Calculated properties

compound & theory & remark & Δz of Br from the topmost clean-surface atoms (positive outward) [Å] & deviation of the bromine atom from the regular lattice position [Å] & d_min(Br–Ni) [Å] & d_min(Br–Al) [Å] & q_Bader(Br) [e] & Δr_max (host atoms) [Å] \\
\hline
single Br-for-Ni substitution 4.3 Å under the terminating Al plane of NiAl(100) & rev-vdW-DF2 & run without spin, though it may be magnetic & -3.95 & 0.35 & 2.61 & 2.66 & -1.06 & 0.46 \\